Computed values

[PBEsol] Zn2Hg4Se3Te3 (No. 6), +3% equibiaxial strain in (100): energy difference ΔE with respect to the unstrained lattice = 11.19 meV/atom, ⟨σ∥⟩ (tension positive) = 2.067 GPa